We ran r2SCAN+rVV10 on the etch step SF6(g) → F (on 1 Hf) + SF5 (on 1 Hf and 1 O) (SF6 breaking its S-F bond) on bare amorphous HfO2 (1.19 nm² cell) (remark: one patch of a glass that a learned potential made) and found that its Bader atomic charge of the reacting oxygen atom in the transition-state structure is -1.32 e, its Bader atomic charge of the reacting hafnium atom in the transition-state structure is 2.75 e, its Bader atomic charge of the reacting sulfur atom in the transition-state structure is 3.35 e and its Bader atomic charge of the reacting fluorine atom in the transition-state structure is -0.71 e.
We ran HSE06 on r2SCAN+rVV10 geometries on zinc blende Al0.75Sc0.25N with Mg on 8.33% of the cation sites and Si on 8.33% of the cation sites (stress-free, one quasi-random Al28Sc12Si4Mg4N48 cell) (remark: this method missed its lab check) and found that its theoretical bandgap energy (counting any defect levels) is 3.5 eV.
When amorphous Ga2O3 containing an Cl_i defect is calculated with r²SCAN (remark: a learned potential made the glass; not checked against measurements; a lower hop is often missed; one hop doesn't show how mobile it is), the σ(E_m,min) over sites, Cl single hop, q = -1 is 0.57 eV.
When the first transition state in the aqueous cleavage of the Si-H bond of SiH-H on an edge of a ten-atom cage cut from silicon and capped with H, as on a (100) face (a cluster model of silicon) by HF2⁻ with NH4⁺ (3 further explicit waters, etchant at 1 mol/L, its parts already together, associative path; at this point: Si-F forms and 2 H transfers) is calculated with ωB97M-V/SMD//B3LYP-D4, the Wiberg index of the scissile Si–H bond to the leaving group is 0.94, the IAO charge on the central Si atom is 0.43 e, the IAO atomic charge on the departing H atom is -0.13 e and the Wiberg bond order (WBO) of the forming silicon–fluorine bond is 0.17.
We ran LAK on r2SCAN geometries on a Ga atom (bonded to 5 O at 1.86 to 2.06 Å) in amorphous In-Ga-Zn oxide (In:Ga:Zn = 2:3:1) (defect-free, quenched sample 7) (remark: such values missed their lab check; a learned potential made the glass) and found that its ⁷¹Ga quadrupole coupling C_Q (eQV_zz/h) is -10.2 MHz.
When a free-standing (001) slab, 1.14 nm thick, of TaP [I4_1md] (8-atomic-layer asymmetric slab, ordered F adsorption on the Ta-terminated top side at 9 × 10¹⁴ atoms/cm², 300 K, conduction along the high-conductance in-plane <100> axis) is calculated with r²SCAN (remark: not checked against measurements; for the clean film: magnetic here, unlike the bulk, perhaps spuriously; for the clean film: functionals differ widely on its moments), the ballistic conductance relative to the clean film along the same crystal direction is 1.43.
When an O atom (bonded to 3 In and 1 Ga; 3.41 Å from the defect) at an O vacancy (charge +2; the missing O was bonded to 2 In and 1 Zn; nearest metals Zn at 2.4 Å, Zn at 2.6 Å, In at 2.7 Å, In at 3.0 Å and In at 3.1 Å) in amorphous 2:1:3 indium-gallium-zinc oxide is calculated with r²SCAN (remark: not checked against measurements; a learned potential made the glass; without the cell's charged background, about 0.2 eV higher per unit of positive charge; with the core hole its sign may differ), the O 1s binding energy shift in the initial-state approximation, relative to the O mean in the pristine film is 0.12 eV and the initial-state O 1s core-level shift (CLS) from the same atom's binding energy in the pristine structure is -0.02 eV.
We ran LAK on r2SCAN geometries on an In atom (bonded to 5 O and 1 H; to 5 O without the defect; 2.08 Å from the defect) at an O vacancy with one H 3.4 Å away (charge -1; as H on metal; the missing O was bonded to 3 In and 1 Zn; the metals nearest to the vacant site are Zn at 1.6 Å, In at 1.9 Å, In at 1.9 Å, In at 2.8 Å and In at 3.4 Å) in amorphous In-Zn oxide (In:Zn = 1:1) (remark: such values missed their lab check, which had only other elements; a learned potential made the glass; it may ionize in a larger cell; metals trap two of the electrons, and in HSE06 such forms are almost never as stable as charge +1) and found that its quadrupole coupling constant C_Q of ¹¹⁵In is -146 MHz.
When a C atom (in C13H17HfO; bonded to H, 2 C and Hf; one of 8 alike) of reacted Hf(MeCp)2Me(OMe) (split into C13H17HfO (on Mo and O) and CH3 (on Mo)) on O-covered Mo(110) (0.50 ML, threefold sites, 2×1) (0.55 nm⁻² coverage) is calculated with PBEsol ΔSCF on r2SCAN+rVV10 geometries (remark: its lab check passed, but had no case like this; other products may be lower), the C 1s core-level binding energy relative to E_F (calibrated against one experimental peak) is 284.57 eV.
When the band of the bend of OH bonded to Hf and Si (one mode per cell) at the reacting site after the step O-H* + Hf(NEt2)4 → O-Hf(NEt2)3* + HNEt2 on α-cristobalite SiO2(101) surface with 4.9 single silanol groups per nm² (1.6 nm² per periodic cell) is calculated with rev-vdW-DF2 (remark: not checked against measurements; the product may have lower forms), the IR intensity per cell with the field normal to the surface is 11 km/mol.
When an ordered alloy with Bi substituting for 1 of 16 Cu atoms in Cu [Fm-3m] (neutral Cu15Bi cell of space group Im-3m, uniaxial tension along [110], other stress components relaxed) is calculated with r²SCAN, the ε_trans (⊥ load, ⊥ [001]) at ε_axial = +8.1% is 1.7 %, the ε_trans (⊥ load, ⊥ [001]) at ε_axial = +8.8% is 2.0 % and the ε_trans (⊥ load, ⊥ [001]) at ε_axial = +10% is 3.0 %.
When zb-AlN:Mg,Ge with Mg on 12.5% and Ge on 12.5% of cation sites (zero external stress, random alloy modelled by one Al36Mg6Ge6N48 SQS) is calculated with HSE06 on r2SCAN+rVV10 geometries (remark: not checked against measurements), the valence band offset relative to the wurtzite phase (anion-aligned) is -0.21 eV and the lowest unoccupied level relative to that of the wurtzite phase, aligned at the anions is -0.23 eV.
We ran r²SCAN on Na on Nb's site in Nb4N3 [I4/mmm] (the lowest of the inequivalent sites) and found that its Bader charge on Na is 0.81 e, its local magnetic moment on Na is 0 Bohr magnetons, its relaxation volume is 0.8 Å³ and its minimum Na-N distance is 2.25 angstrom.
When the band of the O-H stretch of hydrogen-bonded OH bonded to Al and In (one mode per cell) at the reacting site after the step O-AlCl2* + H2O → O-AlCl(OH)* + HCl (earlier: AlCl3 monomer binds at O-H and loses Cl as HCl) on amorphous InGaZnO4 with a surface OH density of 6.9 nm⁻² (1.2 nm² per periodic cell) is calculated with rev-vdW-DF2 (remark: one small patch, and a learned potential made the glass; the product may have lower forms), the mean length of the bonds involved in the stretch is 1.000 angstrom.
We ran binary-encounter-Bethe (BEB) theory on Hartree-Fock orbitals with an ωB97M-V threshold on gaseous Sc(OEt)3 (name: triethoxoscandium) (remark: not checked against measurements) and found that its σ_ion (total, electron impact, 70 eV) is 23.7 Å², its σ_ion (total, electron impact, 100 eV) is 23.6 Å², its σ_ion (total, electron impact, 200 eV) is 19.3 Å², its σ_ion (total, electron impact, 500 eV) is 11.6 Å² and its σ_ion (total, electron impact, 1000 eV) is 7.13 Å².
When an In atom (bonded to 5 O and 1 H; to 6 O without the defect; 2.20 Å from the defect) at an O vacancy holding one H (charge +1; as H on metal; the missing O was bonded to 4 In; nearest metals In at 2.1 Å, In at 2.2 Å, In at 2.4 Å, In at 2.8 Å and Zn at 3.7 Å) in amorphous In-Zn oxide (In:Zn = 2:1) is calculated with r²SCAN (remark: not checked against measurements; a learned potential made the glass; the structure isn't a minimum in HSE06; without the cell's charged background, about 0.2 eV higher per unit of positive charge; with the core hole its sign may differ), the In 1s binding energy shift in the initial-state approximation, relative to the In mean in the pristine film is 0.32 eV and the initial-state In 1s core-level shift (CLS) from the same atom's binding energy in the pristine structure is 0.21 eV.
When an extra Au atom in organosilicate glass (SiCOH) with one methyl group to each Si (charge +2, mean over cells' lowest sites) is calculated with r²SCAN (remark: the glass is a bond-switching model), the Bader charge on the Au atom is 0.56 e and the net spin magnetization is 1 Bohr magnetons.
We ran HSE06 ΔSCF on r2SCAN geometries on amorphous In-Ga-Zn oxide (In:Ga:Zn = 1:3:2) (defect-free, quenched sample 8) (remark: such values missed their lab check; a learned potential made the glass) and found that its Δ(ΔBE) vs. crystalline In2O3 (mean O 1s BE minus mean In 3d BE) is 0.28 eV, its avg. O 1s − Ga 2p BE separation shift (sample minus β-Ga2O3 crystal) is -0.09 eV and its Δ(ΔBE) vs. crystalline ZnO (mean O 1s BE minus mean Zn 2p BE) is -0.23 eV.
When C occupying one Si site near the interface between (11-20)-oriented 4H-SiC and its SiO2 overlayer (4-coordinated site (all O) in amorphous SiO2, 2.1 Å away from interface 2) is calculated with r²SCAN (remark: one site in one model; includes a wider rearrangement of the stack; involves a charge that breaks a bond of the interface's own; the same calculation in HSE06 missed its lab check), the effective correlation energy U for defect charge q = 0 is 0.26 eV.
We ran r2SCAN+rVV10 on a gain peak (mostly the rock of CH3 bonded to N; the lower in wavenumber of 2 such) in the infrared difference spectrum (after less before, reacting groups only, field normal to the surface, 20 cm-1 line width) of the step SiMe3(NMe2) → SiMe3* + NMe2* on clean (0001) facet of hexagonal La2O3 (1.2 nm² per periodic cell) (remark: such values missed their lab check in r2SCAN+rVV10; the product may have lower forms) and found that its vibrational frequency in the harmonic approximation is 1135 cm-1.
We ran r²SCAN on Al-site La paired with O-site F (LaAl–FO) in α-Al2O3 [R-3c] (charge state -1) and found that its QTAIM charge of a single O atom 3.4 Å away from the defect centre is -1.64 e, its QTAIM charge of a single O atom 3.6 Å away from the defect centre is -1.67 e and its QTAIM charge of a single O atom 4.4 Å away from the defect centre is -1.66 e.
When gaseous CoClBr (name: bromochlorocobalt) is calculated with binary-encounter-Bethe (BEB) theory on Hartree-Fock orbitals with an ωB97M-V threshold (remark: not checked against measurements), the σ_ion (total, electron impact, 12 eV) is 0.116 Å².
We ran rev-vdW-DF2 on PH3 adsorbed on the clean Au(111) surface (non-dissociative adsorption, θ = 0.86 nm⁻²) (remark: the same calculation in r2SCAN+rVV10 missed its lab check; the real surface's reconstruction is left out) and found that its electronic adsorption energy ΔE_ads, exothermic negative is -0.80 eV.
We ran binary-encounter-Bethe (BEB) theory on G0W0 levels//ωB97X-D3(BJ) on gaseous Mo(NCMe) (name: (acetonitrile)molybdenum) (remark: not checked against measurements) and found that its maximum total electron-impact ionization cross section is 14.7 Å² and its electron ionization (EI) cross-section peak energy is 67 eV.
When antipolar orthorhombic Pbca HfO2 with cation fractions of 6.25% strontium and 12.5% tantalum (zero external stress, random alloy modelled by one Hf26Ta4Sr2O64 SQS) is calculated with GGA-PBEsol (remark: not checked against measurements), the relative energy (polar Pca2_1 phase = 0) is -13.5 meV per formula unit.
When Nb-site Bi (BiNb) in ferroelectric NbLiO3 is calculated with r²SCAN, the nearest-neighbor Bi-O distance (charge state 0) is 2.05 angstrom, the displacement of Bi from the lattice site in charge state 0 is 0.06 angstrom, the nearest-neighbor Bi-O distance (charge state -2) is 2.20 angstrom and the displacement of Bi from the lattice site in charge state -2 is 0.05 angstrom.
When the gas-phase oxygen transfer Rh(C2H4)2(acac) + N2O → RhO(C2H4)2(acac) + N2 (acac: acetylacetonate) is calculated with transition-state theory with Eckart tunneling on ωB97M-V//ωB97X-D3(BJ) (remark: this method missed its lab check on rates; needs a change of spin, so may be far slower; a far lower saddle may exist), the log10 of the per-collision reaction efficiency for the triplet channel at 100 °C in the high-pressure limit is -27.6, the log10 of the per-collision reaction efficiency for the triplet channel at 200 °C in the high-pressure limit is -22.4, the log10 of the per-collision reaction efficiency for the triplet channel at 300 °C in the high-pressure limit is -19.0 and the log10 of the per-collision reaction efficiency for the triplet channel at 400 °C in the high-pressure limit is -16.6.
When a N interstitial defect (N_i) in monoclinic ZrO2 [P2_1/c] (total magnetic moment 1 μB for q = 0 and 0 μB for q = -1, metastable configuration at q = 0) is calculated with HSE06 + one-dimensional multiphonon theory (remark: one charge is never the lowest (negative U); depends on where the coupling is taken; such values missed their lab check badly, and real capture can be far faster), the direct MPE electron capture cross section at 300 K (initial charge 0) is 1.2e-20 cm², the direct MPE electron capture cross section at 150 K (initial charge 0) is 3e-21 cm², the direct MPE electron capture cross section at 450 K (initial charge 0) is 4.9e-20 cm², the direct multiphonon electron capture coefficient at 300 K for the defect in charge state 0 is 8.2e-14 cm³/s and the E_σ for electron capture near 300 K, initial charge state q = 0 is 0.08 eV.
We ran HSE06 on r2SCAN geometries on Ni_i in a-C:H with 36 at.% H (charge state +1, E_F at midgap, averaged over the lowest-energy site of each cell) (remark: not checked against measurements; the glass is a bond-switching model) and found that its solution energy with a gas-phase Ni atom as reference is -1.56 eV.
We ran HSE on In-site Tc (TcIn) in bixbyite In2O3 (charge +2, spin 1, on the In site with 6 O at a mean 2.19 Å, about C2 symmetry, nucleus: In with 6 O at 2.12 to 2.36 Å, 3.87 Å from the atom with the most spin, mean of 2 alike) and found that its C_Q(¹¹⁵In) is 234 MHz, its EFG asymmetry (V_xx − V_yy)/V_zz is 0.40, its site spin magnetisation (Voronoi-cell integration) is 0.002 electrons, its s contribution to the site's PAW-sphere spin magnetisation is 0.001 electrons, its p-orbital spin population in the atom's PAW sphere is 0.001 electrons and its d-orbital spin population in the atom's PAW sphere is 0.001 electrons.
We ran harmonic transition-state theory on rev-vdW-DF2 on the reaction O2* → 2 O* on Ir(100) (remark: this method missed its lab check on barriers; it probably has a faster way to split) and found that its 200 °C forward rate constant, log10(k/s⁻¹) is 12.4, its 300 °C forward rate constant, log10(k/s⁻¹) is 12.5, its 400 °C forward rate constant, log10(k/s⁻¹) is 12.6, its log10 k_b (s⁻¹ per site, unit coverages) at 300 °C is -7.1 and its base-10 logarithm of the reactive sticking coefficient at 300 °C is 0.0.
We ran r2SCAN ΔSCF on a substitutional Sn atom paired with a substitutional Sb atom (SnGe–SbGe) in diamond-cubic Ge (at the measured lattice, charge +1, atom: Ge with 3 Ge at 2.44 to 2.45 Å and 1 Sb at 2.61 Å, 2.6 Å from the defect) (remark: such values missed their lab check; one k-point can split like atoms by about 0.3 eV) and found that its Ge 2p BE shift vs. pristine crystal is 0.42 eV, its initial-state contribution to the Ge 2p core-level shift relative to the perfect crystal is 0.43 eV and its screening contribution to the Ge 2p binding-energy shift with respect to the pristine crystal is -0.01 eV.